HSE06 gives an O vacancy with added 2 H near the interface of nitrided SiO2 on the polar faces of 4H-SiC (0.6 Å deep in nitrided amorphous SiO₂, counted from interface 2 (C face (000-1) of 4H-SiC)) (remark: one site in one model; the passivant doesn't stay bonded at the defect) a total spin magnetisation in charge state +2 of 0.00 Bohr magnetons.